Simulation summary

At the r2SCAN+rVV10 level, a metal-ferroelectric-metal stack of (001)-oriented Pca2_1 Hf$_{0.5}$Zr$_{0.5}$O$_{2}$ and Si-terminated CoSi$_{2}$(001) at zero bias (8 cation planes thick, ordered alloy, fluorite-type CoSi2 strained to fit the film, abrupt single-domain model, polarization counted from cubic fluorite, with 1/2 O added for each outermost cation at its top interface, polarized toward the top interface, at the interface that the polarization points toward) (remark: not checked against measurements; the electrode is strained by up to 5.1%) shows an interplanar distance from the film's interfacial cation layer to the nearest electrode plane of 2.58 Å, an electrode rumpling (first atomic layer) of 0.24 Å, an areal charge density σ of the nearer electrode half from Bader analysis of 5.93 e/nm², an average Bader charge of the film's outermost O atoms of -1.48 e and a z(outermost O) − z(outermost cations) in the film (z pointing outward) of 1.05 Å.
At the HSE06 ΔSCF on r2SCAN geometries level, a Ga atom (neighbours O at 1.81, 1.82, 1.82 and 1.85 Å; nearest metal Zn at 3.14 Å) in amorphous Ga-Zn oxide (Ga:Zn = 2:1) (defect-free, quenched sample 5) (remark: not checked against measurements; a learned potential made the glass) shows a Ga 2p binding energy relative to the average for gallium in the defect-free film of -0.27 eV.